crystal & symmetry & system & functional & remark & m$_e$* [m₀] \\
\hline
rhombohedral BeNaKGeCl$_6$ & R3 & - & optB86b-vdW & - & 1.21 \\
monoclinic AuK$_2$Br$_5$ & C2/m & - & PBEsol & doubtful & 0.18 \\
tetragonal AgLi$_2$AsS$_4$ & I-42m & - & GAM & - & 0.74 \\
monoclinic Ag$_2$SeS$_3$ & Cc & - & LDA & - & 0.40 \\
monoclinic Sr$_2$P$_2$O$_7$ & C2/m & - & r2SCAN & - & 0.51 \\
monoclinic Ag$_2$Rb$_2$Cs$_2$PAs & Pm & - & r2SCAN & doubtful & 0.37 \\
tetragonal CdCs$_2$GeTe$_4$ & I-42m & - & WC & - & 0.43 \\
monoclinic Li$_2$MgSiSe$_2$S$_2$ & C2 & - & PBEsol & doubtful & 0.28 \\
monoclinic Sc$_2$Al$_2$Na$_4$Te$_3$Se$_5$ & Cm & - & r2SCAN & - & 0.37 \\
monoclinic Ga$_4$ZnMgSe$_6$Te$_2$ & C2 & - & LDA & - & 0.13 \\
monoclinic Ga$_5$InTe$_4$S$_2$ & Cm & two-dimensional (2D) nanosheet, 2 layers & r²SCAN+D3(BJ) & - & 0.32 \\
monoclinic SrBa$_3$S$_2$H$_4$ & Cm & - & r2SCAN & doubtful & 0.71 \\